optPBE-vdW predicts that Bi$_{2}$Lu$_{3}$SbO$_{6}$ (C2/m) has a mixing energy relative to LuBiO$_{2}$ and LuSbO$_{2}$ in the R$\bar{3}$m structure of 0.015 meV per atom.